{"formula": "rhombohedral Ge3As2Se6", "sg": "R-3m", "case": "p-type carriers", "xc": "HSE06 + SOC", "peak relaxation-time-normalized power factor at 300 K [×10¹⁰ W/(m K² s)]": 19, "peak relaxation-time-normalized power factor at 600 K [×10¹⁰ W/(m K² s)]": 47, "peak relaxation-time-normalized power factor at 900 K [×10¹⁰ W/(m K² s)]": 66}
{"formula": "triclinic Mn4Pd7Au", "sg": "P-1", "case": "197Au Mössbauer parameters", "xc": "r2SCAN", "nuclear quadrupole splitting of Au [mm/s]": 1.13, "V_zz(Au) [×10²¹ V/m²]": 10.1, "electric field gradient asymmetry η at the gold nucleus": 0.58}
{"formula": "Heusler ScPd2Al", "sg": "Fm-3m", "case": "neutral Al vacancy, Al-rich", "xc": "r2SCAN", "remark": "ends as Pd on Al's site beside a vacancy of Pd", "total moment difference (final − initial) [μ_B]": 0.0}
{"formula": "triclinic C10H14Cl2MnN2O2", "sg": "P-1", "xc": "r²SCAN + SOC", "Mn orbital moment for magnetization along [0.85 1 0.57] [μ_B]": 0.003, "Mn orbital moment for magnetization along [−0.61 −0.04 1] [μ_B]": 0.003}
{"formula": "monoclinic Ca6AuN", "sg": "C2/m", "xc": "r²SCAN+rVV10", "N NQCC (absolute value) [MHz]": 0.180, "highest zero-field quadrupole resonance frequency of the N nuclei [MHz]": 0.159}
{"formula": "Sr2Nb2O7(010) on top of Pb2ZrTiO6(110) [perovskite (100)]", "xc": "r²SCAN+rVV10 with HSE06 band edges", "remark": "this method missed its lab check", "conduction band lineup (Sr2Nb2O7 measured from Pb2ZrTiO6) [eV]": -0.85}
{"formula": "orthorhombic Ti5FeCo6", "sg": "Immm", "xc": "r²SCAN + SOC", "iron orbital moment m_orb for S ∥ c [μ_B]": 0.054, "μ_orb of Fe (spins ∥ b) [μ_B]": 0.053}
{"formula": "tetragonal Sr5Sn2As", "sg": "I4/mcm", "xc": "r2SCAN", "energy above the hull (EAH) [meV/atom]": 78, "E_coh per atom [eV per atom]": 3.16, "crystallographic density D_x [g/cm3]": 4.39, "ΔE_f with SOC [eV per atom]": -0.867}
{"formula": "tetragonal KNbF6", "sg": "P4_2/mcm", "case": "p-type carriers", "xc": "HSE06 + SOC", "remark": "The holes are so heavy that they may hop rather than move in bands, which the calculation assumes", "peak relaxation-time-normalized power factor at 600 K [×10¹⁰ W/(m K² s)]": 9.1, "peak relaxation-time-normalized power factor at 900 K [×10¹⁰ W/(m K² s)]": 9.8}
{"formula": "hexagonal La2O3", "sg": "P-3m1", "xc": "r2SCAN", "electron-polaron mass m_pol [m_0]": 3.5}
{"formula": "NiNb3Se6", "sg": "P6322", "xc": "r²SCAN + SOC", "magnetocrystalline anisotropy K [MJ/m³]": -0.037, "MCA energy [meV per magnetic atom]": -0.046}
{"formula": "tetragonal PdAuGa4", "sg": "I4_1/amd", "case": "197Au Mössbauer parameters", "xc": "r2SCAN", "nuclear quadrupole splitting of Au [mm/s]": 0.19, "V_zz(Au) [×10²¹ V/m²]": 1.83, "electric field gradient asymmetry η at the gold nucleus": 0.00}
{"formula": "tetragonal CrMn2Pt9", "sg": "P4/mmm", "xc": "r²SCAN + SOC", "chromium orbital moment m_orb for S ∥ c [μ_B]": 0.097, "manganese orbital moment m_orb for S ∥ c [μ_B]": 0.029}
{"formula": "tetragonal SrSnTa2O7", "sg": "I-4m2", "xc": "HSE06 + SOC", "undoped a-axis Seebeck coefficient at 600 K [uV/K]": -495}
{"formula": "triclinic MnV(PO4)2(OH)2", "sg": "P-1", "xc": "r²SCAN + SOC", "Mn orbital moment for magnetization along [0.03 1 −0.82] [μ_B]": -0.016, "V orbital moment for magnetization along [0.03 1 −0.82] [μ_B]": -0.018, "Mn orbital moment for magnetization along [−0.52 1 0.62] [μ_B]": -0.016, "V orbital moment for magnetization along [−0.52 1 0.62] [μ_B]": -0.019}
{"formula": "monoclinic Rb6Pd2O5", "sg": "Cm", "xc": "r²SCAN shifted to the HSE06 gap", "index of refraction at 589 nm": 2.31}
{"formula": "orthorhombic Te2SO7", "sg": "Pmn2_1", "case": "vanadium substitutional on Te", "xc": "r²SCAN+rVV10 with HSE06 band edges", "remark": "further charges may be stable", "ε(+/0) − E_v [eV]": 1.99, "E_c − ε(+/0) [eV]": 2.97, "ε(0/-) − E_v [eV]": 2.49, "E_c − ε(0/-) [eV]": 2.47}
{"formula": "monoclinic Y2MgTe4", "sg": "C2/m", "xc": "HSE06 + SOC", "intrinsic Seebeck coefficient at 600 K [uV/K]": -59}
{"formula": "monoclinic C7H11MnN2O4P", "sg": "P2_1", "xc": "r²SCAN + SOC", "magnetocrystalline anisotropy K [MJ/m³]": 0.024, "MCA energy [meV per magnetic atom]": 0.036}
{"formula": "monolayer SiH stacked on monolayer Bi2Se3", "xc": "r²SCAN+rVV10 with HSE06 band edges", "remark": "unreliable, as it has next to no gap", "conduction band lineup (SiH measured from Bi2Se3) [eV]": 2.838}
{"formula": "monoclinic Mn5C2", "sg": "C2/c", "xc": "r²SCAN + SOC", "magnetocrystalline anisotropy K [MJ/m³]": 0.094, "MCA energy [meV per magnetic atom]": 0.0085, "μ₀H_K [T]": 1.2, "magnetic hardness parameter √(K/(μ₀M_s²))": 1.69, "upper limit of the energy product [kJ/m³]": 8}
{"formula": "SiGe (93.75% Ge)/SiSn (12.5% Sn) heterostructure (substrate: Ge(001))", "xc": "HSE06 + SOC", "remark": "the electron barrier from the first layer into the second missed its lab check", "valence band lineup (Si0.0625Ge0.9375 measured from Si0.875Sn0.125) [eV]": 0.424, "calculated band gap of Si0.875Sn0.125 [eV]": 0.733}
{"formula": "MoRhPt", "sg": "Imm2", "xc": "r2SCAN", "V_zz(Pt) [×10²¹ V/m²]": 6.05, "electric field gradient asymmetry η at the platinum nucleus": 0.55}
{"formula": "rhombohedral LiTaF6", "sg": "R-3", "case": "Hf(Ta), in the growth limit that most favours this defect", "xc": "r²SCAN with HSE06 band edges", "remark": "further charges may be stable", "E_form at the VBM (q = 0) [eV]": 0.80, "E_form at the VBM (q = -1) [eV]": 4.77}